{"formula": "Rh2AlSi2", "sg": "C2/m", "xc": "r2SCAN", "cell length a [Å]": 7.114, "lattice parameter b [Å]": 4.108, "cell parameter along the c axis [Å]": 4.914, "mass per unit volume [g/cm3]": 6.682, "average nearest-neighbor distance ⟨dNN⟩ [Å]": 2.396, "average bond length from Al to its 6 closest atoms [Å]": 2.515}
{"formula": "V4SiC2S", "sg": "P-6m2", "xc": "PBEsol", "compression modulus [GPa]": 219}
{"formula": "BaSrAl2Ga2O8", "sg": "P-3", "xc": "r2SCAN", "εs": 13.7}
{"formula": "ordered Sn0.5Ge0.5O", "sg": "P4/nmm", "case": "uniaxial strain ε = -1% along [100]", "xc": "r²SCAN+rVV10", "min. optical phonon freq. at Γ (imag. as negative) [cm-1]": -58.04}
{"formula": "Mg2SCl2", "sg": "R-3m", "xc": "LDA", "atomic volume [Å3/atom]": 19.2}
{"formula": "δ1-molybdenum mononitride", "xc": "PET-OMat-S (machine-learned potential)", "E_form [eV atom⁻¹]": -0.40, "experimental value": "MoN (phase not stated): formation enthalpy = -70 kJ/mol, or -0.363 eV/atom"}
{"formula": "3R-tungsten disulfide", "case": "uniaxial strain ε = -0.8% along [1-100]", "xc": "rVV10", "strain-induced change in total energy [meV atom⁻¹]": 0.793, "uniaxial stress σ (positive in tension) [GPa]": -1.718}
{"formula": "InAl3P3As", "sg": "Pm", "case": "in the GaAl3P3As lattice", "xc": "evGW0@r²SCAN", "calculated Eg [eV]": 2.31}
{"formula": "BaB2HfO6", "sg": "R-3", "xc": "HSE06", "calculated direct gap Eg,dir [eV]": 6.652, "hole effective mass (harmonic mean over directions) [m0]": 3.586, "modulus of rigidity (Hill average) [GPa]": 43.21, "isotropic Young's modulus in the Voigt–Reuss–Hill (VRH) scheme [GPa]": 113.1, "second-order elastic constant C11 [GPa]": 251.1, "second-order elastic constant C12 [GPa]": 70.68}
{"formula": "stannite Cu2CdSnSe4", "sg": "I-42m", "case": "+1.5% uniaxial strain along [001]", "xc": "HSE06", "calculated Eg [eV]": 0.72, "experimental value": "unstrained Cu2CdSnSe4 (tetragonal, I-42m): band gap = 0.96 eV"}
{"formula": "AuCd2InSe4", "sg": "Cm", "xc": "BEEF-vdW", "atomic volume [Å3/atom]": 30.2}
{"formula": "HfTi2GeC4", "sg": "P3m1", "xc": "r2SCAN", "remark": "without LO-TO splitting", "highest phonon wavenumber at q = 0 (without LO–TO splitting) [cm-1]": 728}